Simulation summary

SeIBr (space group Pna21)
functional: r2SCAN+D4
magnetic moment: 0.00 μB per atom

Fe3CrO6 (space group Cmc21)
functional: r2SCAN+U
magnetic moment: 0.20 μB per atom

Cs2CoFeSe4 (space group C2)
functional: r2SCAN+rVV10
magnetic moment: 0.00 μB per atom

TlPb4SbO6 (space group Cmm2)
functional: r2SCAN+rVV10
magnetic moment: 0.00 μB per atom

PdPtI4 (space group C2221)
functional: HSE06+D3
magnetic moment: 0.00 μB per atom

PbF2 (space group P-62m)
functional: DFT (r2SCAN)
magnetic moment: 0.00 μB per atom

stannite Cu2CdGeSe4
functional: r2SCAN+rVV10
magnetic moment: 0.00 μB per atom

LiMnN2 (space group Pna21)
functional: DFT (r2SCAN)
remark: the magnetic order is undecided
magnetic moment: 0.00 μB per atom

KBr (space group Pm-3m)
functional: r2SCAN+rVV10
magnetic moment: 0.00 μB per atom

CaO2 (space group I41/acd)
functional: DFT (r2SCAN)
magnetic moment: 0.00 μB per atom

Li3Si (space group R-3m)
functional: DFT-PBE
magnetic moment: 0.00 μB per atom

LiBaAs7 (space group Ama2)
functional: r2SCAN+rVV10
magnetic moment: 0.00 μB per atom